* Ni₃Si [Pm3̄m, no. 221], Geᵢ migration: r²SCAN (remark: not checked against measurements) migration barrier within the (100) plane 0.81 eV, migration energy for three-dimensional diffusion 1.25 eV, highest saddle-point energy along the Ge diffusion path relative to bulk Ge 4.73 eV
* TaN [P6̄m2, no. 187], vacancy-assisted K migration, on Ta's site, paired with a vacancy of Ta: optB86b-vdW on r2SCAN geometries (remark: not checked against measurements; a structure wasn't relaxed in its final electronic state; activation energies built on it missed their lab check) migration barrier within the (001) plane 3.76 eV, upper limit on the migration energy for diffusion in all three dimensions 4.13 eV, E_saddle,max (solute hops) − E_min (solute–vacancy pair) 0.27 eV
* RuSi [Pm3̄m, no. 221], vacancy-assisted Cd migration, on Ru's site, paired with a vacancy of Ru: RPBE on r2SCAN geometries (remark: not checked against measurements; activation energies built on it missed their lab check) migration energy for three-dimensional diffusion 3.28 eV, E_saddle,max (solute hops) − E_min (solute–vacancy pair) 3.29 eV
* HfC [Fm3̄m, no. 225], vacancy-assisted Si migration, on Hf's site, paired with a vacancy of Hf: optB86b-vdW on r2SCAN geometries (remark: not checked against measurements; a lower path may be missing; activation energies built on it missed their lab check) migration energy for three-dimensional diffusion 3.91 eV, E_saddle,max (solute hops) − E_min (solute–vacancy pair) 1.74 eV
* diffusion of the interstitial O along the coincidence interface of C54 TiSi2(001) with Ru(0001), matched at 1:3 surface cells, rotated by 29.9°, Ru strained by 2% and 1.4%, with a the shortest axis and c the longest: GGA-PBEsol (remark: the same calculation in r2SCAN missed its lab check; an idealized interface) ΔE_m ([110]) 0.62 eV, in-plane hopping barrier perpendicular to [110] 0.62 eV, minimum migration barrier over directions, relative to the bulk value 0.26 eV, migration barrier in the easiest direction minus the bulk's, plus the segregation energy -0.32 eV
* TiSi [Pnma, no. 62], vacancy-assisted Sc migration, on Ti's site, paired with a vacancy of Ti, axes b < c < a: r²SCAN (remark: not checked against measurements; activation energies built on it missed their lab check) migration barrier E_m (∥ [010]) 3.20 eV, upper limit on the migration energy for diffusion in all three dimensions 3.67 eV, E_saddle,max (solute hops) − E_min (solute–vacancy pair) 3.15 eV
* zinc blende InP [F4̄3m, no. 216], Caᵢ migration, path: the lowest for long-range travel, charge +2: GGA-PBEsol migration barrier 1.30 eV
* V2AlC [P63/mmc], Mn migration by the interstitial mechanism: optB86b-vdW on r2SCAN geometries (remark: not checked against measurements) migration barrier within the (001) plane 0.34 eV, upper limit on the migration energy for diffusion in all three dimensions 4.13 eV, highest saddle-point energy along the Mn diffusion path relative to bulk Mn 3.56 eV